First-principles data

Pb4SSe2Te in P4/mmm
functional: MACE-MPA-0 (machine-learned potential)
formation enthalpy: -0.51 eV per atom

chalcopyrite CdSiAs2
functional: hybrid DFT (HSE06)
remark: doubtful: it includes the strain energy of another functional's geometry
formation enthalpy: -0.21 eV per atom
experimental value: formation enthalpy = -74.5 kJ/mol, or -0.193 eV/atom

TiTaW3 in Fmm2
functional: DFT (LDA)
electronic density of states near the Fermi level (within about 0.2 eV): 0.865 states/eV per atom

ordered Hg0.25Zn0.75S0.75Te0.25 in R3m, +0.8% equibiaxial strain in (0001)
functional: DFT (r2SCAN)
unit-cell edge length a: 4.013 angstrom
cell length c: 40.10 angstrom
ρ_calc: 5.528 g/cm3
average nearest-neighbor distance ⟨d_NN⟩: 2.415 angstrom
shortest Zn–neighbor distance in the first coordination shell: 2.334 angstrom
maximum distance from Zn to its first-shell neighbors: 2.642 angstrom

zinc-blende MgSe
functional: DSH
E_onset (α = 10 μm⁻¹): 5.365 eV
reflectivity R(λ = 589 nm): 11.76 %
589 nm refractive index: 2.044
optical extinction coefficient at a wavelength of 589 nm: 0.000
193 nm refractive index: 3.369
optical extinction coefficient at a wavelength of 193 nm: 0.801
experimental value: MgSe (phase not stated): refractive index = 2.48 (at 589 nm)

K2Mn2STeSe in Cm
functional: DFT-PBEsol
ρ_calc: 3.593 g/cm3
average nearest-neighbor distance ⟨d_NN⟩: 2.636 angstrom
unit-cell edge length a: 13.46 angstrom
unit-cell edge length b: 4.296 angstrom
cell length c: 8.023 angstrom
angle β between the conventional lattice vectors a and c: 121.8 °

In3Ga2BP6 in P3m1
functional: PET-OMAD-S (machine-learned potential)
elastic stiffness c44: 31.67 GPa
Poisson's ratio (Voigt–Reuss–Hill average): 0.302
theoretical Vickers hardness (H_v, empirical model): 5.119 GPa
polycrystalline longitudinal elastic wave velocity v_l: 5.189 km s⁻¹
transverse elastic wave velocity in the polycrystal: 2.765 km s⁻¹
Θ_D (elastic): 332.1 K

Ni3 O7 Zn1 in R-3, +2% equibiaxial strain in (0001)
functional: DFT-PBEsol
strain energy: 8.118 meV atom⁻¹
mean in-plane stress (negative in compression): 6.630 GPa

Cu1 Ga1 Pt1 Sc1 in F-43m
functional: DFT (r2SCAN)
formation enthalpy: -0.75 eV per atom

W3Ru2 in R-3m
functional: DFT (LDA)
calculated band gap E_g: 0.00 eV

FeMn2Pt3 in P3m1
functional: DFT-PBEsol
remark: not the ground state
formation enthalpy: 0.00 eV per atom

Ag2 Mn1 S6 Sb2 in C2/m
functional: MS0
magnetic moment per atom: 0.41 μB/atom

Lu2 Mg1 O6 Si1 in R-3
functional: hybrid DFT (HSE06)
calculated band gap E_g: 6.96 eV

cubic perovskite TlNiF3 in Pm-3m
functional: PET-OMat-S (machine-learned potential)
atomic volume: 14.3 Å³ per atom

C4H4N8O2 in P2_1/c, at a pressure of 3 GPa
functional: r²SCAN+D3(BJ)
maximum distance from C to its first-shell neighbors: 1.411 angstrom
volumetric change: -10.93 %

scheelite-type LuVO4, +0.8% equibiaxial strain in (001)
functional: DFT (r2SCAN)
remark: doubtful
hole conductivity effective mass (directional harmonic mean): 2.161 m_0

In5P4Sb in I-4m2, +1.5% uniaxial strain along [001], other dimensions held
functional: PBE0
calculated direct gap E_g,dir: 1.171 eV

Cl2 Hf1 Se1 in R3m
functional: MACE-MPA-0 (machine-learned potential)
lowest zone-center optical phonon frequency (negative if imaginary): 20.48 cm-1

fluorite-type AuAl2, shear strain of +1.5% between the [001] and [110] directions
functional: SCAN
electronic density of states near the Fermi level (within about 0.2 eV): 0.292 states/eV per atom
mean carrier speed at the Fermi energy: 11.21 10⁵ m/s
strain energy: 0.706 meV atom⁻¹
stress in shear: 0.827 GPa

Al2 Hf1 N4 V1 in R3m
functional: DFT (r2SCAN)
electronic density of states near the Fermi level (within about 0.2 eV): 0.219 states/eV per atom

Au7 La1 O12 in Im-3
functional: hybrid DFT (HSE06)
electronic density of states near the Fermi level (within about 0.4 eV): 0.192 states/eV per atom

As1 C1 Cr4 Zn2 in P-3m1
functional: PET-OMat-S (machine-learned potential)
modulus of rigidity (Hill average): 63.87 GPa
isotropic Young's modulus in the Voigt–Reuss–Hill (VRH) scheme: 171.2 GPa
elastic stiffness c11: 236.6 GPa
elastic stiffness c12: 135.0 GPa
elastic stiffness c13: 144.1 GPa
elastic stiffness c33: 299.1 GPa

C8H10N2O6 in P1, at a pressure of 1.5 GPa
functional: HSE06+D3
calculated direct gap E_g,dir: 4.505 eV

As2 In3 N1 in P3m1, at a pressure of 4 GPa
functional: DFT-PBEsol
atomic volume: 22.3 Å³ per atom